r2SCAN+rVV10 predicts that a single W adatom on Cu(111) with Pd in a quarter of its top layer (remark: the added element's arrangement is assumed) has a shortest distance to an Cu atom at the transition state of the lowest-barrier hop of 2.41 angstrom, a zTS − z_top(clean) for the lowest-barrier hop of 1.92 angstrom, an atoms-in-molecules (AIM) charge at the saddle point of the minimum-barrier hop of 0.39 e and an adatom local spin magnetic moment, magnitude, by Hirshfeld analysis at the saddle of the minimum-barrier hop of 3.58 μB.